DFT results

Compound, Case, Theory, "Nearest-neighbour La–S distance, charge state 0 [angstrom]", Displacement of La from the lattice site in charge state 0 [angstrom], "Nearest-neighbour La–S distance, charge state -1 [angstrom]", Displacement of La from the lattice site in charge state -1 [angstrom], "Nearest-neighbour La–S distance, charge state -2 [angstrom]", Displacement of La from the lattice site in charge state -2 [angstrom]
3R-MoS2, La-on-Mo substitution, DD-RSH-CAM, 2.69, 0.30, 2.69, 0.01, 2.69, 0.03